DFT results

At the DFT-PBEsol level, LaScIn2O6 (R32) (remark: without LO-TO splitting) shows a highest-frequency Γ mode without LO–TO splitting of 633 1/cm.